Simulation summary

tetragonal Si₄C₃Ge (I-42m), P_Si, 1 out of 16 by DFT (PBE) → calculated occupied-unoccupied gap 0.000 eV
Al₄Te₂SeS, atomically thin sheet by DFT (PBEsol) → hole effective mass m_h* harmonically averaged over directions 0.212 m₀
rhombohedral RuPdSi₄ (R-3m), Si_Pd⁰, simulation box of 24 atoms by DFT (PBE) → electronic DOS in a window of about ±0.4 eV centered on the Fermi energy 0.363 states/eV per atom
rhombohedral magnesium orthotellurate (R-3) by HSE06@PBE → calculated VBM–CBM gap 4.89 eV
InGa2AlSb4 (R3m), (11-20) surface, 11.0 Å film by DFT (PBEsol) → γ_surf 0.51 J/m^2
rhombohedral Sn₃Si₄ (R3m), Al_Si (site 1 of 8), 12.5% Al doping by vdW-DF2 → electronic DOS in a window of about ±0.4 eV centered on the Fermi energy 0.196 states/eV per atom
orthorhombic InGaAlSb₃ (Imm2), In_Ga⁰, 30-site supercell, all Δμ = 0 relative to the elemental phases by r2SCAN+D3(BJ)-ATM → formation energy E_f -0.04 eV
monoclinic Sc₄AlInN₆ (C2), Si_N (site 1 of 3), 1 out of 24 by DFT (PBE) → lattice parameter a 5.542 Å, cell length b 9.678 Å, lattice parameter c 5.545 Å, average distance from the impurity site to the 6 nearest atoms 2.510 Å, volume change per atom 3.867 %